Computed values

Compound, Symmetry, Case, Functional, Remark, Result
K2MoO4, C2/m, -, "G0W0@r²SCAN, before the exciton", -, "calculated band gap by G0W0, before the exciton 7.41 eV"
La3ScO6, No. 148, -, r2SCAN, -, shear modulus 45 GPa; Young's modulus 121 GPa
NbNi4 (103) surface, No. 74, ISPIN = 1, r2SCAN, -, surface energy 2.48 J/m²
Fe2Pt3Al (010) surface, No. 65, -, r2SCAN, -, surface energy 2.10 J/m²
CuIr2O6, P321, -, r2SCAN, -, density 9.95 g/cm³; energy above competing phases 66 meV/atom; cohesive energy 4.68 eV/atom; states at Fermi level 0.59 per eV per atom
UPt (010) surface, No. 63, -, "RPA, on RPBE's structures", -, adsorption energy of H in the RPA -0.45 eV
Ag16Zn8Sn7VTe8S24, No. 8, -, r²SCAN+rVV10, -, volume 24.2 Å³ per atom
Nd3TaO4Cl6, P63/m, -, r²SCAN+rVV10, 4f moments left out, magnetic moment 0.00 μB per atom
Sr6SnO8, No. 225, -, HSE06, -, calculated band gap 3.97 eV
CrRh2Te4, No. 12, -, r2SCAN, -, largest atomic moment 3.55 μB; magnetisation 0.00 T; size of the spin polarisation at Fermi level 0.00 %; lead of parallel spins over the best other order -18 meV per magnetic atom
Ru2Pt, No. 139, -, r²SCAN+rVV10, -, volume 14.0 Å³ per atom
Sc2Mg2Hf, No. 194, -, r2SCAN, -, volume 23.7 Å³ per atom